First-principles data

cubic CoNbSi [F-43m]
functional: r2SCAN meta-GGA
volume: 14.6 Å³/atom

rhombohedral LuTlS2 [R-3m]
functional: r2SCAN+rVV10
formation energy: -1.70 eV/atom